Calculated properties

crystal & symmetry & system & functional & remark & result \\
\hline
a Ge dangling bond (backed by two O and one Ge) near the interface of GeO2 on Ge(001) (model 2) & - & 1.1 Å into the amorphous GeO2 from interface 1, total charge 0, reaction: Ge• + H2O → Ge-OH + H & RPBE & one path at one site in one model; the released atom ends up bonded, not free; an end point may not be fully relaxed; more than one step, with one saddle converged; not checked against measurements & transition-state energy, E$_{TS}$, with the bare neutral dangling bond and H$_2$O in the gas phase as the energy zero 2.23 eV \\
Al$_2$O$_3$ (amorphous, 7.2 surface OH per nm²) & - & O atom (bonded to C and Al, and to Al of the surface) of intact adsorbed AlMe2(OiPr), coverage 0.90 per nm² & r2SCAN ΔSCF on r2SCAN+rVV10 geometries & not checked against measurements; one small patch, and a learned potential made the glass; the surface is metastable, as it has a lower form; a bond of the surface opens & ΔBE(O 1s) vs. O bonded to C and Al in AlMe2(OiPr)(g) 0.31 eV; initial-state part of the O 1s shift (relative to O bonded to C and Al in gaseous AlMe2(OiPr)) 1.19 eV; final-state (screening) part of the O 1s shift (relative to O bonded to C and Al in gaseous AlMe2(OiPr)) -0.88 eV \\
diamond cubic elemental silicon & Fd$\bar{3}$m & (Co$_{i}$–C$_{Si}$) defect complex, charge 0, spin 1/2, about C2v symmetry, nucleus: Si with 4 Si at 2.35 to 2.36 Å, 4.56 Å from the atom with the most spin, mean of 4 alike & r2SCAN on HSE06 geometries & the isotropic part lacks core polarization & isotropic hyperfine constant a(²⁹Si) -13.8 MHz; anisotropic ²⁹Si hyperfine constant b (A∥ = a + 2b) -1.74 MHz \\
aqueous Ga-P scission with HF$_2$⁻ as the etching species (Ga(OH)$_2$(H$_2$O)-PH$_2$ cluster for GaP) & - & 3 further explicit waters, etchant at 1 mol/L, a path on which the metal first binds the new group & r2SCAN-D4/SMD//B3LYP-D4 & this method missed its lab check; the change with temperature is unreliable; the metal has fewer neighbors than in many solids, so may react far more easily than its film; the metal may hold too few waters; ωB97M-V's barriers on metals are below measured ones & log₁₀(k$_{TST}$/s⁻¹) per bond (80 °C, [etchant] = 1 M) 3.1 \\